Computed values

rhombohedral lead zirconate titanate 50/50 (Pb2ZrTiO6) (R3m, rhombohedral), Gd on the Pb site (Gd_Pb), Wyckoff 3a site, 9-fold coordinated by O, mean neighbour distance 2.77 Å | HSE06 (remark: this charge state isn't settled) | nearest-neighbour distance d_NN of Gd (neighbour: O), charge +1: 2.38 Å | magnitude of the Gd displacement from its lattice site for defect charge +1: 0.03 Å | nearest-neighbour distance d_NN of Gd (neighbour: O), charge 0: 2.33 Å | magnitude of the Gd displacement from its lattice site for defect charge 0: 0.04 Å